Simulation summary

Crystal & Symmetry & Functional & Maximum n⁷p²/(ρv) for Brillouin scattering [10⁻⁹ m² s/kg] & Orientation-averaged dn/dp [10⁻³ per GPa] & Largest stress-optical coefficient [per TPa] & max. AOFM for longitudinal acoustic waves [10⁻¹⁵ s³/kg] \\
\hline
trigonal cesium hexachlorocerate(IV) & P-3m1, #164 & r2SCAN+rVV10 & 433.2 & 42.50 & 17.7 & 39.48 \\
LaTeCl & Pnma & r2SCAN+rVV10 & 361.6 & 10.74 & 11.1 & 9.38 \\
cubic Hg3S2F2 & I2_13, #199 & r2SCAN+rVV10 & 959.2 & 27.72 & 22.31 & 76.8 \\
BaAg2SiS4 & I222 & r2SCAN+rVV10 & 922 & 19.55 & 50.19 & 64.58 \\
orthorhombic Li2MgH4 & Pbam, #55 & r2SCAN+rVV10 & 139 & 6.69 & 6.4 & 0.96 \\
orthorhombic Rb2Se3 & Cmc2_1, #36 & r2SCAN+rVV10 & 5688 & 106.57 & 103.7 & 483.62 \\
monoclinic KVOF4 & P2_1/c, #14 & r2SCAN+rVV10 & 191.3 & 21.07 & 3.98 & 12.6 \\
tetragonal Li2AuI3 & P-42_1m, #113 & r2SCAN+rVV10 & 1486.2 & 65.88 & 84.03 & 199 \\
beta-AgI3O8 & - & r2SCAN+rVV10 & 1533.4 & 46.40 & 24.4 & 85.26 \\
orthorhombic RbLiCu2Cl4 & I222, #23 & r2SCAN+rVV10 & 634.6 & 46.98 & 51.7 & 55.17 \\